DFT results

Q: What does r2SCAN give for LaYSc2O6 [P-3m1] (-1.5% biaxial strain in the (0001) plane, other dimensions held)?
A: The energy relative to the unstrained cell is 8.098 meV/atom and the mean in-plane stress, positive in tension is -5.891 GPa.

Q: What does EAM (force field) give for WMo<sub>3</sub> [Pmma] (under uniaxial strain of +1.2% in the [001] direction)?
A: The energy relative to the unstrained cell is 2.343 meV/atom and the uniaxial stress, positive in tension is 3.986 GPa.

Q: What does revPBE+D3 give for wurtzite ZnS (under biaxial strain of +2% in the (10-10) plane)?
A: The energy relative to the unstrained cell is 6.444 meV/atom and the mean in-plane stress, positive in tension is 2.442 GPa.

Q: What does PET-MAD-S 1.6 (machine-learned potential) give for ZrGeO<sub>4</sub> [I4<sub>1</sub>/a] (+2.4% biaxial strain parallel to (110), zero out-of-plane strain)?
A: The energy relative to the unstrained cell is 17.45 meV/atom and the mean in-plane stress, positive in tension is 10.48 GPa.

Q: What does SevenNet-0 (machine-learned potential) give for Y<sub>6</sub>ScAlN<sub>8</sub> [C2/m] (ε = -3% along [001], all other strain components zero)?
A: The energy relative to the unstrained cell is 10.58 meV/atom and the uniaxial stress, positive in tension is -8.503 GPa.

Task: estimate the PET-MAD-S 1.6 (machine-learned potential) result for BaSrTa<sub>2</sub>O<sub>6</sub> [Amm2] (under uniaxial strain of +0.8% in the [100] direction).
Answer: energy relative to the unstrained cell 0.567 meV/atom and uniaxial stress, positive in tension 1.710 GPa

Task: estimate the PBE result for HfZr<sub>2</sub>TiO<sub>8</sub> [Cm] (under uniaxial strain of +0.75% in the [100] direction).
Answer: energy relative to the unstrained cell 0.228 meV/atom and uniaxial stress, positive in tension 0.798 GPa

Task: estimate the PET-OMat-S (machine-learned potential) result for InGaP<sub>2</sub> [Cm] (under biaxial strain of +1% in the (001) plane).
Answer: energy relative to the unstrained cell 1.773 meV/atom and mean in-plane stress, positive in tension 1.187 GPa

Task: estimate the GFN1-xTB (tight binding) result for Ti<sub>3</sub>CN<sub>2</sub> [C2/m] (under biaxial strain of -2% in the (001) plane).
Answer: energy relative to the unstrained cell 10.21 meV/atom and mean in-plane stress, positive in tension -9.375 GPa

Task: estimate the PBE result for cubic Ba<sub>2</sub>BiTaO<sub>6</sub> (under uniaxial strain of -1% in the [001] direction).
Answer: energy relative to the unstrained cell 1.283 meV/atom and uniaxial stress, positive in tension -2.334 GPa

Task: estimate the GFN1-xTB (tight binding) result for WMo<sub>3</sub>S<sub>7</sub>Te [P3m1] (under biaxial strain of +2% in the (0001) plane).
Answer: energy relative to the unstrained cell 8.376 meV/atom and mean in-plane stress, positive in tension 3.635 GPa

Task: estimate the LDA result for trigonal Te (under biaxial strain of +1% in the (0001) plane).
Answer: energy relative to the unstrained cell 0.924 meV/atom and mean in-plane stress, positive in tension 0.467 GPa

Q: What does MACE-MPA-0 (machine-learned potential) give for LaYTa2O8 [P2] (-2% biaxial strain in the (010) plane)?
A: The energy relative to the unstrained cell is 9.698 meV/atom and the mean in-plane stress, positive in tension is -5.873 GPa.

Task: estimate the SevenNet-l3i5 (machine-learned potential) result for Nb5MoC3N3 [P3m1] (+1.5% biaxial strain in the (0001) plane).
Answer: energy relative to the unstrained cell 6.663 meV/atom and mean in-plane stress, positive in tension 6.518 GPa

Q: What does LDA give for hexagonal BN (+1.5% biaxial strain parallel to (0001), zero out-of-plane strain)?
A: The energy relative to the unstrained cell is 12.50 meV/atom and the mean in-plane stress, positive in tension is 16.24 GPa.

Task: estimate the PET-OMat-S (machine-learned potential) result for TiCoSi [P-62m] (under uniaxial strain of +1.5% in the [0001] direction).
Answer: energy relative to the unstrained cell 1.484 meV/atom and uniaxial stress, positive in tension 2.423 GPa